In5GaP4Sb2 (C222), +1% uniaxial strain along [010] by SG4 (remark: without LO-TO splitting) → top zone-centre optical mode 322 cm-1
Ge5C3 (Cm) by PET-OMat-S (machine-learned potential) (remark: without LO-TO splitting) → top zone-centre optical mode 925 cm-1
CoW2 (I4/mcm) by N12 (remark: without LO-TO splitting) → top zone-centre optical mode 333 cm-1
SnHf2 (Cmmm), +1% (100) biaxial strain by DFT-PBEsol (remark: without LO-TO splitting) → top zone-centre optical mode 175 cm-1